DFT results

CoPtGeSi (P2_1, monoclinic), (100) face, 14.4 Å thin film
functional: r2SCAN
E_vac − EF: 4.77 eV

clinocervantite (SbO2), (100) face, 8.7 Å thin film
functional: HSE06
E_vac − EF: 7.69 eV

RuNi (P4/mmm), (101) surface, 10.6 Å film
functional: PBE
E_vac − EF: 5.09 eV

δ′-NbN, (10-10) face, 5.2 Å thin film
functional: PBE
E_vac − EF: 3.55 eV
expt.: NbN (phase not stated): work function = 3.92 eV

Rh2CdSn (Fm-3m, cubic), (110) face, 9.0 Å thin film
functional: PBE
E_vac − EF: 4.68 eV

fluorite-type CoSi2, (111) face, 12.3 Å thin film
functional: PBE
E_vac − EF: 5.00 eV
expt.: CoSi2 (Fm-3m): work function = 4.4 eV

PdNiSi (Amm2, orthorhombic), (010) face, 16.9 Å thin film
functional: PBEsol
E_vac − EF: 4.96 eV

B20 NiSi, (001) face, 9.0 Å thin film
functional: LDA
E_vac − EF: 4.88 eV
expt.: NiSi (Pnma): work function = 4.7 eV

FeSb2, (010) surface slab, thickness t ≈ 10 Å
functional: revPBE
E_vac − EF: 4.50 eV

B20 RhSn, (001) face, 10.2 Å thin film
functional: LDA
E_vac − EF: 4.66 eV

HfSTe (P3m1, trigonal), freestanding sheet, 4-layer slab
functional: PBE
remark: doubtful
E_vac − EF: 4.92 eV

Fe2VN3 (P3m1, trigonal), (11-20) face, 4.5 Å thin film
functional: PBEsol
remark: doubtful
E_vac − EF: 4.81 eV